Formula & Case & Method & Remark & Result \\
\hline
a-InGaZnO$_4$ model prepared by cooling at 3 K/ps & Zn atom (bonded to 5 O at 1.93 to 2.22 Å), sample 3, generated by quenching, no defect introduced & LAK on r²SCAN geometries & such values missed their lab check; a learned potential made the glass & ⁶⁷Zn NMR quadrupolar coupling parameter C_Q -26.0 MHz \\
4H-SiC & interstitial P diffusion, path: the lowest for long-range travel within one plane, charge +3 & GGA-PBEsol & a rival form or path lies close; not checked against measurements & activation volume for migration (positive when the barrier increases with pressure) -10.7 Å³; slope of migration energy vs. tensile biaxial strain in the (001) plane 248 meV/%; lower limit over orientations of the slope of hopping barrier versus tensile strain, uniaxial loading along [100] 80 meV/%; largest (most positive) strain coefficient of the migration energy among orientations, under uniaxial tension along [100] 128 meV/% \\
cleavage of the In–O bond of the indium silicate cluster model In(OH)$_2$(H$_2$O)-OSi(OH)$_3$ by OH⁻ in water & hydrolysis in 1 M etchant with 3 extra explicit solvent waters & LC-ωPBE-D3(BJ)/SMD//B3LYP-D4 & this method missed its lab check; the metal has fewer neighbors than in many solids, so may react far more easily than its film; the metal may hold too few waters; ωB97M-V's barriers on metals are below measured ones; forms with a further bridge, which can be much lower, were left out & activation free energy at 25 °C (largest rise from the reactants or any earlier minimum) 20.3 kJ/mol; lg(k/s⁻¹) per bond from Eyring theory at 25 °C and c(etchant) = 1 mol/L 9.2 \\
a-SiO$_2$ with an OH site density of 4.1 sites/nm² & reaction [C11H19O2]* + Ru(tmm)(CO)3 → [C11H19O2]Ru(tmm)(CO)2* + CO (Ru(tmm)(CO)3 = tricarbonyl(trimethylenemethane)ruthenium) at a full inhibitor layer of 2,2,6,6-tetramethyl-3,5-heptanedione (enol) (bound by Hthd + OH* → C11H19O2* + H2O; 1.4 per nm²), 1.45 nm² periodic slab, gas held at 10 Pa & transition-state theory on optB88-vdW//r²SCAN+rVV10 & not checked against measurements; an unconfirmed saddle; one patch of a glass that a learned potential made; the reference layer relaxed to a lower form; the slab has a lower form; with estimated vibrations & log10 of the site-normalized net reaction rate in s⁻¹ at 150 °C, with competing channels neglected -21.8; log10 of the site-normalized net reaction rate in s⁻¹ at 250 °C, with competing channels neglected -18.0; log10 of the site-normalized net reaction rate in s⁻¹ at 350 °C, with competing channels neglected -15.4 \\